Compound & Space group & Method & Enthalpy of formation [eV/atom] \\
\hline
NbSnC2 & P-3m1 & GGA-PBEsol & 0.47 \\